| Formula | Symmetry | System | Functional | Remark | Result |
|---|---|---|---|---|---|
| ordered Sc0.125Al0.875N | Cm | W incorporated on the Al sublattice (W_Al), ordered-alloy cell, site 2a, N coordination number 4, mean interatomic distance to these N atoms 1.91 Å | r2SCAN | this charge state isn't settled | distance from the W atom to its nearest neighbour, N (charge 0) 2.01 Å; displacement of the W atom from the lattice site (charge 0) 0.27 Å |
| wurtzite InN | P63mc | W on In's site | HSE06 | - | distance from the W atom to its nearest neighbour, N (charge +3) 1.87 Å; displacement of the W atom from the lattice site (charge +3) 0.01 Å |
| wurtzite GaN | P63mc | W interstitial (W_i) | DD-RSH-CAM | - | distance from the W atom to its nearest neighbour, N (charge +5) 1.77 Å; distance from the W atom to its nearest neighbour, N (charge +4) 1.77 Å; distance from the W atom to its nearest neighbour, N (charge +3) 2.05 Å; distance from the W atom to its nearest neighbour, N (charge +2) 1.96 Å; distance from the W atom to its nearest neighbour, N (charge 0) 2.03 Å |
| wurtzite AlN | - | W interstitial (W_i) | r2SCAN | the guest may have taken a host atom's site | distance from the W atom to its nearest neighbour, N (charge +5) 1.83 Å; distance from the W atom to its nearest neighbour, N (charge +4) 1.93 Å |
| YAl3N4 | Cm | W interstitial (W_i), atomically ordered alloy | HSE06 | this charge state isn't settled | distance from the W atom to its nearest neighbour, N (charge +4) 1.85 Å; distance from the W atom to its nearest neighbour, N (charge 0) 1.82 Å; distance from the W atom to its nearest neighbour, N (charge -1) 1.85 Å |
| ordered Ga0.125Al0.875N | Cm | W incorporated on the Al sublattice (W_Al), ordered alloy, Wyckoff position 4b, coordinated by 4 N at an average distance of 1.89 Å | DD-RSH-CAM | - | distance from the W atom to its nearest neighbour, N (charge +3) 1.85 Å; displacement of the W atom from the lattice site (charge +3) 0.03 Å; distance from the W atom to its nearest neighbour, N (charge +2) 1.89 Å; displacement of the W atom from the lattice site (charge +2) 0.10 Å; distance from the W atom to its nearest neighbour, N (charge +1) 1.97 Å; displacement of the W atom from the lattice site (charge +1) 0.18 Å |
| orthorhombic Ta3N5 | - | W interstitial (W_i) | r2SCAN | - | distance from the W atom to its nearest neighbour, N (charge +6) 1.99 Å; distance from the W atom to its nearest neighbour, N (charge +3) 2.15 Å; distance from the W atom to its nearest neighbour, N (charge +2) 2.16 Å |